Computed values

Compound; Symmetry; System; Method; Remark; Result
LaYSbO2; I4mm, tetragonal; substitutional carbon impurity at the oxygen site (C_O), site fraction 1/10; r2SCAN+D3(BJ)-ATM; -; average DOS within approximately ±0.4 eV of the Fermi level 0.335 states/eV per atom
Ca2Ta2O7; C2/m; (110) surface, 16.3 Å film; AM05; -; calculated E_gap 4.04 eV
Co-Ag-Al compound Co2Ag3Al3; Cm, monoclinic; (010) facet, 4.3 Å thick layer; HSE; -; "average DOS within approximately ±0.2 eV of the Fermi level 0.240 states/eV per atom; spin polarization near the Fermi level 13.99 %; largest on-site spin moment 2.183 Bohr magnetons"
Ti2WRu; P4/mmm; neutral Ru-on-W antisite, 32-atom cell, from the pure elements; r2SCAN+D3(BJ); -; formation energy -1.69 eV
Ta4MoS3Se7; R3m, rhombohedral; neutral sulfur vacancy (V_S) (site 3 of 3), supercell size: 45 atoms, reference: pure elements; r2SCAN+SOC; doubtful: it includes the strain energy of another functional's geometry; formation energy 2.99 eV
Au2InSn; R3m; (11-20) surface, 4.0 Å film; HISS; doubtful; average DOS within approximately ±0.2 eV of the Fermi level 0.382 states/eV per atom
Ru2BC3; Fmm2, orthorhombic; -; r²SCAN; -; "aggregate shear-wave velocity V_S 4.014 km/s; Debye temperature derived from elastic moduli 640.5 K"
Cu2AsSe2S; Cmc21, orthorhombic; (010) facet, 11.0 Å thick layer; r2SCAN+rVV10; -; WF 5.62 eV
Sr-Sn-Bi compound Sr2Sn2Bi; Cmmm, orthorhombic; -; vdW-DF; -; average DOS within approximately ±0.2 eV of the Fermi level 0.324 states/eV per atom
P4N3Cl11; R3, rhombohedral; substitutional silicon impurity at the nitrogen site (Si_N), site fraction 1/6; r2SCAN+rVV10; -; "net spin magnetisation per cell 1 Bohr magnetons; largest on-site spin moment 0.281 Bohr magnetons"
Ca-Rh-Pd compound Ca4RhPd3; P4/mmm, tetragonal; neutral rhodium vacancy (V_Rh), supercell size: 32 atoms, reference: pure elements; GGA-PBEsol; -; formation energy 0.14 eV
Li-Ir-Sn compound LiIrSn4; Fmmm, orthorhombic; substitutional gold impurity at the lithium site (Au_Li), site fraction 1/4; r²SCAN; -; "length of lattice vector a 9.401 angstrom; b lattice parameter 9.405 angstrom; lattice constant c 11.44 angstrom; doped-site bond distance d_avg, averaged over the 10 nearest neighbours 2.952 angstrom; change in cell volume per atom 1.119 %"
Sc4Ga2O (scandium gallium oxide); -; (100) slab, about 8 Å thick, orientation given in the ordered crystal's axes, with yttrium in place of the outermost scandium; optB88-vdW; -; WF 2.59 eV
Ta-Mo compound Ta3Mo2; R-3m, rhombohedral; substitutional titanium impurity at the tantalum site (Ti_Ta) (next to 7 Mo and 7 Ta), site fraction 1/21; r²SCAN; -; average DOS within approximately ±0.4 eV of the Fermi level 0.764 states/eV per atom
ordered Sr1.25Ca0.75Ni; P1, triclinic; -; r²SCAN; -; "average DOS within approximately ±0.4 eV of the Fermi level 0.857 states/eV per atom; ΔH_mix relative to Ca2Ni (C2/m) and Sr2Ni (C2/m) 6.791 meV/atom"
Mg2MoInO6 (magnesium molybdenum indium oxide); R3, rhombohedral; -; MVS; -; largest on-site spin moment 0.876 Bohr magnetons